DFT results

Compound  Symmetry  System  Theory  Volume [Å³/atom]
Ba3FeTa2O9  #164  (0001) in-plane biaxial strain of -3%  r²SCAN  13.1
C2H12Al2N2  #14  -  PET-MAD-S 1.6+D3(BJ) (machine-learned potential)  9.8
Na3GaI4  #139  -3% strain applied along the [110] axis  PET-OMat-S (machine-learned potential)  35.1
Sn4Se5Te3  #156  -  rev-vdW-DF2  27.5
W8Co  #139  -  r²SCAN  15.5
Ca3BiClBr2  #123  -  SevenNet-0+D3(BJ) (machine-learned potential)  32.0
AlBN2  #156  (0001) in-plane biaxial strain of +1.5%  GGA-PBEsol  8.4
YCu  #63  -  r2SCAN+SOC  21.5